First-principles data

| Formula | Space group | Case | Method | Remark | Result |
|---|---|---|---|---|---|
| SnGe9 | Imm2 | neutral O interstitial, 30-atom cell | EV93 | - | mean density of states in a window of roughly ±0.4 eV centred on EF 0.018 states/eV per atom |
| CsPbBiCl6 | P312 | - | HSE06 | - | ΔHf -1.39 eV atom⁻¹ |
| B1 PbSe | - | - | LDA | - | calculated electronic gap between occupied and empty levels 0.024 eV |
| TaNb3Co8Al4 | Pm-3m | - | MACE-MPA-0 (machine-learned potential) | - | volume per atom 13.0 A^3/atom |
| (100)-oriented SrCaAg surface | I4mm | 5.7 Å thick film | PBEsol | - | vacuum work function 3.04 eV |
| Fe2PtCoNi5 | Cm | - | PBEsol | - | theoretical density 10.89 g/cc; mean nearest-neighbour (NN) spacing 2.444 angstrom; cell parameter a 7.900 angstrom; b 3.553 angstrom; c 7.538 angstrom; β (conventional cell) 108.1 deg |
| (110)-oriented Hf3TaFe4 surface | P4/mmm | 8.7 Å thick film | r2SCAN | - | mean nearest-neighbour (NN) spacing 2.638 angstrom; slab thickness d between the centres of the outermost atoms 6.785 angstrom; shortest nearest-neighbor distance 2.549 angstrom |
| CaLaS2 | - | (110) slab, ~12 Å thick ({100} of the parent cubic lattice), outermost Ca replaced by Pb | HSE06 | - | vacuum work function 1.88 eV |
| Na2SiTeO6 | R3 | - | HSE06 | - | calculated largest energy gap near the Fermi level 5.401 eV; calculated electronic gap between occupied and empty levels 5.401 eV |
| (110)-oriented RbKMnF6 surface | F-43m | 5.9 Å thick film | HSE06 | - | largest local spin magnetic moment μ_spin 2.649 μ_B |
| (010)-oriented V5Ir surface | Cmmm | 12.5 Å thick film | HSE06 | - | mean density of states in a window of roughly ±0.2 eV centred on EF 0.689 states/eV per atom |
| Ta2Fe3Co | P63/mmc | (10-10) surface, 12.2 Å film | PBEsol | - | vacuum work function 4.36 eV |
| Co6Ni5 | P-1 | - | r2SCAN | - | ΔHf -0.01 eV atom⁻¹ |
| tetragonal SnO | - | 2D sheet, 1L nanosheet | rev-vdW-DF2 | - | ΔHf -1.36 eV atom⁻¹ |
| CsGaO2 | C2/m | - | LDA | - | hole effective mass (harmonic mean over directions) 0.766 m_0 |
| Rb2AuCl | R-3m | Li(i)[0] center, 28-atom cell, chemical potentials of the pure elements | r²SCAN+D4 | doubtful | E_f 0.27 eV |
| BaCu2P2 | P4/nmm | neutral P vacancy (4-fold site), 30-atom cell, from the pure elements | PBEsol | - | E_f 0.67 eV |
| RbMnVCl6 | P312 | - | PBEsol | - | elastic tensor component C13 12.34 GPa; elastic tensor component C33 21.29 GPa; elastic tensor component C44 7.07 GPa; largest local spin magnetic moment μ_spin 4.349 μ_B; Poisson's ratio (Hill) 0.311; vL (polycrystal) 3.379 km/s |
| In2Ga2As3Sb | Cm | - | r2SCAN | - | cell parameter a 14.17 angstrom; b 4.242 angstrom; c 7.363 angstrom; theoretical density 5.454 g/cc; mean nearest-neighbour (NN) spacing 2.555 angstrom; β (conventional cell) 99.97 deg |
| La2Zn7Ga | P-4m2 | V(Zn)[0] center (site 2 of 5), 30-atom cell, chemical potentials of the pure elements | OFR2 | doubtful: it includes the strain energy of another functional's geometry | E_f 1.21 eV |
| (10-10)-oriented V3Mo2Cr4 surface | P-3m1 | 7.2 Å thick film | r2SCAN | - | vacuum work function 4.04 eV |
| (100)-oriented Zr2FeSi2 surface | P4/mbm | 12.3 Å thick film | r²SCAN+rVV10 | - | vacuum work function 3.76 eV |
| CaYIr4 | F-43m | - | r2SCAN | - | mean density of states in a window of roughly ±0.4 eV centred on EF 0.749 states/eV per atom |
| Cd4HgSeTe4 | Cm | V(Cd)[0] center (next to 1 Se and 3 Te), 30-atom cell, chemical potentials of the pure elements | r2SCAN | doubtful | E_f 2.89 eV |